{"formula": "TiSn3S7Te", "sg": "P3m1", "xc": "DFT-HSE06", "remark": "doubtful: it includes the strain energy of another functional's geometry", "E_f [eV/atom]": -0.56}
{"formula": "Mg3LaY2Ag3", "sg": "#38", "xc": "SevenNet-l3i5 (machine-learned potential)", "volume [A^3/atom]": 24.8}